According to PBE+D3(BJ), ordered AlP0.5As0.5 (Pmn2_1, #31) ((001) plane strained biaxially by -0.8%) has a calculated band gap of 1.7 eV.

According to LAK, TiBi2ScO6 (R3, #146) has a density of states within about 0.2 eV of the Fermi level of 0.210 states/eV per atom.

According to GLLB-SC, m-ZrLi2O3 (remark: doubtful) has a hole mass (harmonic mean over directions) of 1.876 m_e.

According to PBE, Hf4Co4Si7 (I4/mmm, #139) has a largest spin moment on one atom of 0.000 μB.